Calculated properties

[B2GP-PLYP-D3(BJ)//ωB97X-D3(BJ)] gas-phase dissociative ionization e⁻ + Hf(NMe2)(OH)3 → Hf(OH)3 + NMe2⁺ (rearranged) + 2 e⁻ (remark: not checked against measurements): minimum energy thermochemically required for the reaction at 0 K = 9.76 eV